{"formula": "TiSnS3Se (110) surface", "sg": "#44", "case": "15.1 Å film", "xc": "r2SCAN meta-GGA", "mean nearest-neighbour distance [Å]": 2.433, "film thickness measured between the outermost atomic centers [Å]": 13.69, "shortest nearest-neighbor distance [Å]": 2.273}
{"formula": "Fe13Si2", "sg": "#2", "case": "Pb-on-Si substitution (Pb_Si), 1 in 4", "xc": "r2SCAN meta-GGA", "electronic DOS in a window of about ±0.4 eV centered on the Fermi energy [states/eV per atom]": 0.566, "spin polarisation of the electronic states near the Fermi level [%]": -36.14, "net magnetic moment of the simulation cell (spin only) [μ_B]": 66.29, "largest local magnetic moment (spin contribution) [μ_B]": 2.811}
{"formula": "MgPt2Ga", "sg": "#194", "case": "neutral Ga vacancy (V_Ga), 32-atom cell, from the pure elements", "xc": "r2SCAN meta-GGA", "E_f [eV]": 2.6}
{"formula": "GaAl2PSb2 (100) surface", "sg": "#44", "case": "10.5 Å film", "xc": "HSE06 hybrid DFT", "calculated Eg (direct) [eV]": 1.528}
{"formula": "Hf2Ge", "sg": "I4/mcm", "case": "Au substituting for Ge, 1 in 8", "xc": "PET-OMat-S (machine-learned potential)", "substitution energy E_sub [eV]": 1.1}
{"formula": "HfZrO3", "sg": "#12", "xc": "r2SCAN meta-GGA", "ρ [g/cm^3]": 8.126, "mean nearest-neighbour distance [Å]": 2.164, "a-axis length [Å]": 5.549, "b [Å]": 9.164, "unit-cell parameter c [Å]": 5.374, "angle between the a and c axes of the conventional cell [°]": 108.1}
{"formula": "La2NiAu2 (010) surface", "sg": "#12", "case": "4.0 Å film", "xc": "HSE06 hybrid DFT", "remark": "doubtful: it includes the strain energy of another functional's geometry", "surface energy [J/m2]": 1.0}
{"formula": "chalcopyrite zinc silicon phosphide", "xc": "DFT (PBEsol)", "Hill shear modulus [GPa]": 55.38, "isotropic Young's modulus in the Voigt–Reuss–Hill (VRH) scheme [GPa]": 138.6, "elastic stiffness coefficient c11 [GPa]": 144.1, "elastic stiffness coefficient c12 [GPa]": 64.40, "elastic stiffness coefficient c13 [GPa]": 68.65, "elastic stiffness coefficient c33 [GPa]": 142.4}